Calculated properties

amorphous InGaZnO4, O atom (bonded to 1 In, 2 Ga and 1 Zn; 3.07 Å from the defect) at interstitial H (charge -1; as H on metal; nearest metals In at 1.9 Å, In at 2.2 Å, Ga at 2.6 Å, Ga at 2.6 Å and Zn at 2.8 Å)
functional: LAK on r2SCAN geometries
remark: such values missed their lab check; a learned potential made the glass; usually not the lowest form at this charge
quadrupole coupling C_Q of ¹⁷O: -3.35 MHz